Q: What does revPBE give for a (111)-oriented L12 Ni<sub>3</sub>Pt surface (film thickness 6.3 Å) (remark: doubtful: it includes the strain energy of another functional's geometry)?
A: The surface energy is 1.6 J/m².

Q: What does PET-OMAD-S (machine-learned potential) give for a (111)-oriented L12 NiAu<sub>3</sub> surface (film thickness 4.6 Å)?
A: The surface energy is 1.1 J/m².

Q: What does revTPSS give for the (10-10) surface of MgGeN2 in R-3m (5.1 Å film) (remark: doubtful: it includes the strain energy of another functional's geometry)?
A: The surface energy is 2.0 J/m².

Q: What does MACE-MPA-0 (machine-learned potential) give for a (110)-oriented B2 ScRh surface in Pm-3m, No. 221 (film thickness 6.8 Å)?
A: The surface energy is 1.5 J/m².

Task: estimate the PBEsol result for a (010)-oriented orthorhombic titanium monosilicide surface in Cmmm, No. 65 (film thickness 10.3 Å).
Answer: surface energy 1.4 J/m²

Q: What does AM05 give for a (100)-oriented monoclinic Al1 Ge2 Sn1 Y2 surface in C2/m, No. 12 (film thickness 5.2 Å) (remark: doubtful: it includes the strain energy of another functional's geometry)?
A: The surface energy is 1.2 J/m².

Task: estimate the PBEsol result for a (110)-oriented monoclinic C5 Hf6 surface in C2/m, No. 12 (film thickness 9.3 Å).
Answer: surface energy 2.9 J/m²

Task: estimate the r2SCAN result for the (001) surface of Ti2VN3 in I4/mmm (12.5 Å film).
Answer: surface energy 1.2 J/m²

Task: estimate the MACE-MPA-0 (machine-learned potential) result for a (11-20)-oriented rhombohedral ordered Cd<sub>0.4</sub>Zn<sub>0.6</sub>Se<sub>0.4</sub>Te<sub>0.6</sub> surface in R3m, No. 160 (film thickness 8.7 Å).
Answer: surface energy 0.2 J/m²

Q: What does PBEsol give for a (11-20)-oriented trigonal ordered Ga<sub>0.5</sub>Al<sub>0.5</sub>N surface in P3m1, No. 156 (film thickness 6.3 Å)?
A: The surface energy is 2.1 J/m².

Task: estimate the MACE-MPA-0 (machine-learned potential) result for a (100)-oriented tetragonal Al2 As1 In1 Sb2 surface in I-4m2, No. 119 (film thickness 6.4 Å).
Answer: surface energy 0.5 J/m²

Q: What does r2SCAN give for a (010)-oriented monoclinic ordered Zr<sub>0.5</sub>Ti<sub>0.5</sub>O<sub>2</sub> surface in P2<sub>1</sub>/m, No. 11 (film thickness 5.8 Å)?
A: The surface energy is 0.4 J/m².

Q: What does SevenNet-l3i5 (machine-learned potential) give for the (11-20) surface of CoAg in R-3m (9.3 Å film)?
A: The surface energy is 1.2 J/m².

Q: What does r²SCAN+rVV10 give for a (110)-oriented tetragonal C1 Hf3 N3 Ti1 surface in P4mm, No. 99 (film thickness 4.5 Å) (remark: doubtful: it includes the strain energy of another functional's geometry)?
A: The surface energy is 2.0 J/m².

Task: estimate the CHGNet 0.3.0 (machine-learned potential) result for a (110)-oriented B2 iron monoaluminide surface (film thickness 10.3 Å).
Answer: surface energy 1.3 J/m²

When the (110) surface of GaAs (F-43m) is measured, the surface energy is 0.86 J/m² (zinc-blende, (110) face).
Q: What does LDA give for a (110)-oriented gallium(III) arsenide surface (film thickness 12.2 Å)?
A: The surface energy is 0.8 J/m².